With HSE, we obtain for CaMgHf2O6 in R-3 a calculated energy gap of 6.72 eV. Calculations on the (001) surface of monoclinic K2SeS4 in C2 with r²SCAN+rVV10 yield an ionisation potential from a semi-local functional of 5.12 eV and a depth of the conduction band minimum below the vacuum level in semilocal DFT of 3.30 eV. Calculations on a neutral oxygen vacancy in rhombohedral MgGa2Si(BO3)4 in R-3 with r²SCAN yield a vacancy-induced change in total magnetic moment of 0.00 μB. With r²SCAN, we obtain for orthorhombic TlZnInF6 in Pnma a magnetic moment per atom of 0.00 Bohr magnetons per atom. With r²SCAN+U, we obtain for Ni8AlGe7Te8O48 in P312 a calculated energy gap of 0.00 eV. Calculations on hexagonal Al4SeS3 in P6_3/mmc with an optimally tuned hybrid with spin-orbit coupling yield a calculated energy gap of 2.54 eV. With evGW0, we obtain for MgAlF5 in C2/c a calculated energy gap of 13.07 eV. With r²SCAN, we obtain for V2W in Cmme a mean atomic volume of 14.2 Å³/atom. With a fit to the RPA's screening (on r²SCAN's bands), we obtain for Li4Al2SbTe2I3 in P-4m2 an inverse screening length μ of 1.10 Å⁻¹. With GGA-PBEsol, we obtain for orthorhombic YZrNi2 in Amm2 a compression modulus of 108 GPa. Calculations on orthorhombic FeTi2TaO8 in Pmma with r²SCAN+U yield a maximum local magnetic moment of 3.85 μB, a magnetic polarization J of 0.00 T and an energy of the lowest non-ferromagnetic order relative to the ferromagnetic state of -152 meV per magnetic atom. With r²SCAN, we obtain for monoclinic Li8PbBi2ZnO12 in P2 a magnetic moment per atom of 0.00 Bohr magnetons per atom. With r²SCAN, we obtain for orthorhombic LuIr3Sn2 in Imma an E_f of -0.32 eV atom⁻¹. Calculations on BaV(PO4)2 in C2/m (element: Li) with the filling of voids (a learned potential's choice of filling) yield a lithium uptake in atoms per formula unit of 1. Calculations on wurtzite-kesterite Ag2ZnSnS4 with r²SCAN+rVV10 yield a magnetic moment per atom of 0.00 Bohr magnetons per atom. Calculations on the (001) surface of monoclinic PbLa3Sb4Se4S8 in Pm with r²SCAN+rVV10 yield a surface energy γ of 0.34 J/m2.